overlayer of CH₃ on the Si-terminated hexagonal MoSi₂(101̄1) surface, 1.07 nm² cell; r²SCAN+rVV10//rev-vdW-DF2 (remark: not checked against measurements); mean adsorption energy per adsorbate at 0.9 per nm² (negative values mean binding) -2.46 eV; mean adsorption energy per adsorbate at 2.8 per nm² (negative values mean binding) -2.37 eV; mean adsorption energy per adsorbate at 3.7 per nm² (negative values mean binding) -2.32 eV; mean adsorption energy per adsorbate at 5.6 per nm² (negative values mean binding) -2.26 eV
tungsten (110) surface with adsorbed NO, 1.14 nm² cell; r²SCAN+rVV10//rev-vdW-DF2 (remark: at best metastable in rev-vdW-DF2); mean adsorption energy per adsorbate at 0.9 per nm² (negative values mean binding) -3.95 eV; mean adsorption energy per adsorbate at 3.5 per nm² (negative values mean binding) -3.99 eV; mean adsorption energy per adsorbate at 5.3 per nm² (negative values mean binding) -3.96 eV; mean adsorption energy per adsorbate at 17.6 per nm² (negative values mean binding) -2.16 eV
NH₃ on IrAl(110) with mixed Al/Ir termination, 1.02 nm² cell; r²SCAN+rVV10//rev-vdW-DF2 (remark: not checked against measurements; lies above a mixture of thinner and denser layers in rev-vdW-DF2); mean adsorption energy per adsorbate at 6.8 per nm² (negative values mean binding) -0.48 eV
C₆H₆ adsorbed on Si-terminated tetragonal WSi₂(112), 1.24 nm² cell; rev-vdW-DF2 (remark: not checked against measurements); mean adsorption energy per adsorbate at 0.8 per nm² (negative values mean binding) -0.99 eV; mean adsorption energy per adsorbate at 1.6 per nm² (negative values mean binding) -0.90 eV
an adlayer of CO on Ru(10-15), 1.35 nm² cell; rev-vdW-DF2 (remark: a forced packing, past saturation); mean adsorption energy per adsorbate at 17.7 per nm² (negative values mean binding) -1.25 eV
adsorbed layer of CH₃ on Si-terminated NbSi₂(101̄2), 1.53 nm² cell; r²SCAN+rVV10//rev-vdW-DF2 (remark: not checked against measurements; the surface itself rearranges; at best metastable in rev-vdW-DF2; may be far too high, as forms that rebuild the surface were set aside); mean adsorption energy per adsorbate at 11.1 per nm² (negative values mean binding) -1.72 eV; mean adsorption energy per adsorbate at 11.7 per nm² (negative values mean binding) -1.58 eV
layer of adsorbed CO on β-Mo₂N(001) with mixed Mo/N termination, 1.08 nm² cell; r²SCAN+rVV10//rev-vdW-DF2 (remark: not checked against measurements); mean adsorption energy per adsorbate at 0.9 per nm² (negative values mean binding) -2.15 eV; mean adsorption energy per adsorbate at 3.7 per nm² (negative values mean binding) -2.09 eV; mean adsorption energy per adsorbate at 5.6 per nm² (negative values mean binding) -1.93 eV; mean adsorption energy per adsorbate at 9.3 per nm² (negative values mean binding) -1.72 eV; mean adsorption energy per adsorbate at 11.1 per nm² (negative values mean binding) -1.65 eV; mean adsorption energy per adsorbate at 12.0 per nm² (negative values mean binding) -1.55 eV
an adlayer of CH2CHCHCH2 on Mo(110), 1.12 nm² cell; r²SCAN+rVV10//rev-vdW-DF2 (remark: a forced packing, past saturation); mean adsorption energy per adsorbate at 4.5 per nm² (negative values mean binding) -1.95 eV
an adlayer of C2H4 on Ir(111), 1.03 nm² cell; optB88-vdW//rev-vdW-DF2; mean adsorption energy per adsorbate at 6.8 per nm² (negative values mean binding) -0.96 eV
CO on NiAl(110) with mixed Al/Ni termination, 0.94 nm² cell; rev-vdW-DF2 (remark: not checked against measurements; a forced packing, past saturation; lies above a mixture of thinner and denser layers in rev-vdW-DF2); mean adsorption energy per adsorbate at 13.8 per nm² (negative values mean binding) -0.73 eV
layer of CO adsorbed on the silicon-terminated (021) face of C49-TiSi₂ (indexed with a < c < b), 1.36 nm² cell; r²SCAN+rVV10//rev-vdW-DF2 (remark: not checked against measurements); mean adsorption energy per adsorbate at 0.7 per nm² (negative values mean binding) -1.14 eV; mean adsorption energy per adsorbate at 2.2 per nm² (negative values mean binding) -1.16 eV; mean adsorption energy per adsorbate at 3.7 per nm² (negative values mean binding) -1.17 eV; mean adsorption energy per adsorbate at 5.9 per nm² (negative values mean binding) -1.15 eV; mean adsorption energy per adsorbate at 7.4 per nm² (negative values mean binding) -1.14 eV; mean adsorption energy per adsorbate at 9.6 per nm² (negative values mean binding) -0.97 eV
an adlayer of PF3 on Rh(211), 1.07 nm² cell; rev-vdW-DF2; mean adsorption energy per adsorbate at 0.9 per nm² (negative values mean binding) -1.85 eV; mean adsorption energy per adsorbate at 1.9 per nm² (negative values mean binding) -1.86 eV; mean adsorption energy per adsorbate at 2.8 per nm² (negative values mean binding) -1.86 eV; mean adsorption energy per adsorbate at 3.7 per nm² (negative values mean binding) -1.84 eV; mean adsorption energy per adsorbate at 4.7 per nm² (negative values mean binding) -1.78 eV; mean adsorption energy per adsorbate at 5.6 per nm² (negative values mean binding) -1.66 eV